First-principles data

## bare W(110) versus amorphous SiO2 with 4.1 OH per nm², initial uptake of methoxo(methyl)bis(methylcyclopentadienyl)hafnium after the inhibitor acetylacetone (enol) (100 Pa; a layer with a one-molecule gap in each cell wherever it stays), precursor at 10 Pa
transition-state theory on optB88-vdW//r2SCAN+rVV10 (no better than guessing on published processes) results
remark: r2SCAN+rVV10 missed its lab check on sticking probabilities; first steps on ideal surfaces, not a film's selectivity; one patch of a glass that a learned potential made; the limits are for a further step that takes 1 s or no time; the reference surface relaxed to a lower form; the slab has a lower form; this approach missed its lab check on selectivity; uptake on W(110) may be too low
lower limit of log10 of the uptake rate on W(110) over that on SiO2 (150 °C): -17.1
lower limit of log10 of the uptake rate on W(110) over that on SiO2 (250 °C): -17.9
lower limit of log10 of the uptake rate on W(110) over that on SiO2 (350 °C): -18.3
upper limit of log10 of the uptake rate on W(110) over that on SiO2 (150 °C): 0.0
upper limit of log10 of the uptake rate on W(110) over that on SiO2 (250 °C): -4.9
upper limit of log10 of the uptake rate on W(110) over that on SiO2 (350 °C): -5.2